DFT results

Calculations on La8Ga2Ge (C2/m) with r2SCAN yield a mean Bader charge (La) of 0.69 e, a mean Bader charge (Ga) of -1.79 e and a mean Bader charge (Ge) of -1.95 e. With r2SCAN, we obtain for In₅MgSr₆ (Immm, No. 71) an elastic constant (C44) of 28.6 GPa, an elastic constant (C55) of 9.1 GPa and an elastic constant (C66) of 30.8 GPa.